First-principles data

PON (R3m) was studied in GGA-PBE, where its density ρ equals 2.08 g/cm³, its decomposition energy ΔEd (compound minus competing phases) equals 4 meV per atom and its cohesive energy equals 5.05 eV/atom.

BaZnBi2 (I4/mmm) was studied in r²SCAN, where its density ρ equals 7.95 g/cm³, its decomposition energy ΔEd (compound minus competing phases) equals -2 meV per atom, its cohesive energy equals 2.63 eV/atom and its N(EF) equals 0.15 per eV per atom. Experimentally, BaZnBi2 (I4/mmm) has a density of 7.98 g/cm³ (SrZnBi2 type, single crystal, X-ray density, X-ray diffraction).